Within hybrid DFT (HSE06), CoSnO3 (cobalt metastannate) in R-3 is found to have a net magnetization of 0.60 μB per atom. Ag2CuAsS4 in I-42m was studied in DFT (PBEsol), where its elastic stiffness c44 equals 28.18 GPa, its νH equals 0.365, its longitudinal sound velocity vl (polycrystalline) equals 4.498 km/s, its vt (polycrystal) equals 2.075 km/s and its ΘD (elastic) equals 255.1 K. chalcopyrite zinc tin nitride in I-42d was studied in hybrid DFT (HSE06), where its calculated min. direct gap equals 1.180 eV. ordered Hf0.5Zr0.5O2 in P-4m2 (1/1 superlattice) was studied in DFT-LDA, where its average ε∞ equals 5.391, its static refractive index n(0) averaged over directions equals 2.322 and its birefringence (ne − no) equals -0.101. Al3BN2P2 in P3m1 was studied in hybrid DFT (HSE06), where its DOS near EF (about ±0.2 eV) equals 0.018 states/eV per atom, its modulus of rigidity (Hill average) equals 89.16 GPa, its Hill Young's modulus EH equals 222.6 GPa, its elastic stiffness c11 equals 282.5 GPa, its elastic stiffness c12 equals 73.32 GPa and its elastic stiffness c13 equals 67.74 GPa. ordered Sc0.5Ga0.5N in P4/nmm was studied in PET-OMat-S (machine-learned potential), where its cell volume per atom equals 10.8 Å^3/atom. Within revPBE0, ordered MoS0.5Se0.5Te in R3m ((0001) in-plane biaxial strain of -1.2%) is found to have a calculated VBM–CBM gap of 1.74 eV. Within SevenNet-0 (machine-learned potential), MgSb2O6 in P-31m (remark: without LO-TO splitting) is found to have an ω_max(Γ) of 625 cm^-1.